Simulation summary

At the DFT (PBE) level, the (110) surface of La3Si2 (P4/mbm) shows a workfunction of 2.5 eV.
According to DFT (PBE), the (100) facet of ordered Ba₀.₅Ca₀.₅Rh₂ (F-43m, #216) has a workfunction of 3.0 eV.
According to DFT (PBE), the (211) surface of fcc La (Fm-3m) has a workfunction of 3.0 eV. In the lab, La (α, hexagonal, P63/mmc) shows a work function of 3.5 eV.
According to r2SCAN+rVV10, the (110) facet of Li-Ti-Pt-Al compound LiTiPtAl (F-43m, #216) has a workfunction of 3.6 eV.
At the r2SCAN+rVV10 level, the (311) surface of TiVRe2 (Fm-3m) shows a workfunction of 4.1 eV.
At the DFT (r2SCAN) level, the (001) facet of LaScGe (lanthanum scandium germanide) (I4/mmm, #139) shows a workfunction of 2.3 eV.
At the r2SCAN+rVV10 level, the (0001) facet of CsCu₄As₂ (cesium copper arsenide) (P6₃/mmc, #194) shows a workfunction of 1.5 eV.
According to DFT (r2SCAN), the (101) facet of ditantalum boride (Ta₂B) (I4/mcm, #140) has a workfunction of 3.6 eV.
According to r2SCAN+rVV10, the (001) facet of Rb₂Yb₅Si₁₂ (rubidium ytterbium silicide) (Immm, #71) has a workfunction of 2.1 eV.
At the DFT (r2SCAN) level, the (10-14) facet of Ac₂AsTe (R-3m, #166) shows a workfunction of 2.5 eV.
At the DFT (r2SCAN) level, the (100) facet of La-Ru-Al compound La₂Ru₂Al (Immm, #71) shows a workfunction of 2.3 eV.
At the DFT (r2SCAN) level, the (102) facet of zirconium diphosphide (ZrP₂) (Pnma, #62) shows a workfunction of 4.5 eV.
At the DFT (r2SCAN) level, the (100) facet of lanthanum nickel carbide (LaNiC₂) (Amm2, #38) (spin polarisation off) shows a workfunction of 2.5 eV.
At the DFT (PBE) level, the (110) facet of La-Rh compound LaRh (Pm-3m, #221) shows a workfunction of 2.9 eV.
According to DFT (r2SCAN), the (001) facet of Ba-Ir-Al compound BaIr₃Al₃ (P4/nmm, #129) has a workfunction of 1.9 eV.
At the DFT (PBE) level, the (103) facet of SrAu₂Ge₂ (strontium gold germanide) (I4/mmm, #139) shows a workfunction of 3.9 eV.
According to DFT (PBE), the (001) facet of Ba-Au compound BaAu (I4₁/amd, #141) has a workfunction of 2.1 eV.
According to DFT (r2SCAN), the (001) facet of CsPt₄P (cesium platinum phosphide) (P4/mmm, #123) has a workfunction of 1.0 eV.
According to DFT (r2SCAN), the (20-21) surface of BaAu2 (P6/mmm) has a workfunction of 3.2 eV.
At the r2SCAN+rVV10 level, the (110) surface of Li2RhPb (F-43m) shows a workfunction of 3.9 eV.
According to r2SCAN+rVV10, the (101) facet of Ba-Al compound BaAl₄ (I4/mmm, #139) has a workfunction of 2.5 eV.
At the DFT (PBE) level, the (111) surface of LuIn3 (Pm-3m) shows a workfunction of 4.0 eV.
At the DFT (PBE) level, the (001) surface of ScV4 (P4/nmm) shows a workfunction of 3.1 eV.
At the DFT (PBE) level, the (101) facet of Th-Al compound Th₂Al (I4/mcm, #140) shows a workfunction of 3.2 eV.
According to DFT (r2SCAN), the (0001) facet of TlHf₂ZrS₆ (thallium hafnium zirconium sulfide) (P-62m, #189) (alternative termination) has a workfunction of 2.7 eV.
At the DFT (r2SCAN) level, the (103) surface of Ce2BiN2 (I4/mmm) shows a workfunction of 3.1 eV.
According to DFT (r2SCAN), the (100) facet of Ba-Ag compound BaAg (Pnma, #62) has a workfunction of 2.1 eV.
At the DFT (PBE) level, the (10-10) facet of La-Ac compound La₂Ac (P6/mmm, #191) shows a workfunction of 2.9 eV.
According to DFT (r2SCAN), the (101) facet of Mg₂Ni₅CuB (magnesium nickel copper boride) (P4/mmm, #123) (spin polarisation off) has a workfunction of 4.8 eV.
According to DFT (r2SCAN), the (211) facet of osmium monosilicide (OsSi) (Pm-3m, #221) has a workfunction of 5.0 eV.
According to r2SCAN+rVV10, the (110) surface of SrCaPdO3 (Imm2) has a workfunction of 3.9 eV.
According to DFT (PBE), the (10-11) facet of Li-Ba-Pt compound LiBaPt (P6₃/mmc, #194) has a workfunction of 2.5 eV.